[r²SCAN+rVV10] PH3 adsorbed on hydroxylated β-Ga2O3(010), with 5.8 terminal OH and 5.8 bridging OH per nm², coverage 0.73 per nm², intact: shortest bond from adsorbate P to surface Ga = 2.83 Å, maximum adsorption-induced P–H bond length change = -0.008 Å